Simulation summary

Co3CrN4 [I-42m] | r2SCAN | unscreened Drude ħω_p: 1.92 eV | minimum Drude plasma frequency over polarization directions: 1.74 eV | lowest plasmon energy: 10.23 eV | localized surface plasmon resonance quality factor −ε_1/ε_2 at 633 nm: 0.01 | total solar absorptance of an opaque surface: 41 % | light transmittance τ_v of a 10 nm layer: 23 %
Rh12Si6Sr [R-3m] | r2SCAN | unscreened Drude ħω_p: 3.19 eV | lowest plasmon energy: 19.32 eV | total solar absorptance of an opaque surface: 44 % | light transmittance τ_v of a 10 nm layer: 27 % | width of the energy range where the principal components of Re ε differ in sign: 0.00 eV | ⟨ε_2^inter⟩ (800–2500 nm): 36
Ga2InIr3 [P4/mmm] | r2SCAN | unscreened Drude ħω_p: 5.77 eV | minimum Drude plasma frequency over polarization directions: 5.54 eV | lowest plasmon energy: 19.84 eV | total solar absorptance of an opaque surface: 44 % | light transmittance τ_v of a 10 nm layer: 31 % | width of the energy range where the principal components of Re ε differ in sign: 0.00 eV
AgCu2Mg2Sc2Zn [P-4m2] | r2SCAN | unscreened Drude ħω_p: 4.96 eV | lowest plasmon energy: 12.45 eV | localized surface plasmon resonance quality factor −ε_1/ε_2 at 633 nm: 0.71 | total solar absorptance of an opaque surface: 35 % | light transmittance τ_v of a 10 nm layer: 46 % | width of the energy range where the principal components of Re ε differ in sign: 0.00 eV